Computed values

Q: What does HSE06-D3(BJ)//r2SCAN+rVV10 with a CCSD(T) cluster correction give for the etch step (*O)SiF3 + HBr(g) → *OH + SiBrF3(g) (HBr breaking the last Si-O back bond; once the site has reacted with 2 HF) on α-cristobalite SiO2(101) with 4.9 single silanols per nm² (1.63 nm² cell) (remark: r2SCAN+rVV10 missed its lab check on barriers; a higher saddle may lie on the way; the saddle covers only a later part of the step)?
A: The energy barrier from the adsorbed reactants to the transition state is 1.36 eV.

Q: What does RPBE//r2SCAN+rVV10 give for the reaction H(g) + Cl* → HCl(g) (abstraction by a radical) at a surface Sn atom next to Ge on chlorine-passivated germanium (001) surface with 2×1 periodicity (2.56 nm² cell) (remark: r2SCAN+rVV10 missed its lab check on barriers)?
A: The activation barrier from the adsorbed state is 0.03 eV, the apparent barrier referenced to separated reactants is 0.10 eV, the ΔE‡_rev, largest rise from a minimum to a saddle is 1.53 eV and the Ea,overall incl. desorption (largest energy increase from any state to a later one) is 0.10 eV.